Simulation summary

With DFT (PBE), we obtain for Na2AgBi3S6 (space group C2/m) a directionally averaged hole effective mass (harmonic mean) of 0.515 m_e.